Calculated properties

Compound, Case, Theory, Remark, Ionic polarization from formal charges [μC/cm²]
rutile (001) TiO2/HfO2 SL, "1 and 1 cation planes in turn, stress-free, space group Cmm2, the ideal rutile cell's axes a ≤ b", DFT (PBEsol), "not checked against measurements; the cell is polar, so this may be a frozen ferroelectric's response; its symmetry isn't settled; undoped rutile TiO2 comes out much too soft", 22.5
TiO2 in the rutile structure with Zr occupying 1 of the Ti sites in 8 formula units, "(101) layer lattice-matched to RuO2 by in-plane strain, P1 symmetry, axes labeled as in ideal rutile", DFT-LDA, "not checked against measurements; functionals disagree on whether it's polar; for one orientation of the dopants; the cell is polar, so this may be a frozen ferroelectric's response; undoped rutile TiO2 comes out much too soft; includes local shifts around the defects", 2.7